We ran HSE06 on Ba3Sr3Bi2SbCl3 [Cm] and found that its bulk modulus is 16 GPa.
When hexagonal Y3RhPd2Sn3 [P-62m, #189] is calculated with PBEsol, the enthalpy of formation is -1.0 eV/atom.
When Pd substituting for Pt in Sc3Pt2Au [P4/mmm] (1 in 8) is calculated with r2SCAN+SOC, the N(E) within ~0.4 eV of E_F is 0.573 states/eV per atom.
When the (110) surface plane of cubic Sr2AgBi [Fm-3m, #225] (d_slab = 14.0 Å) is calculated with HSE12s, the WF is 3.0 eV.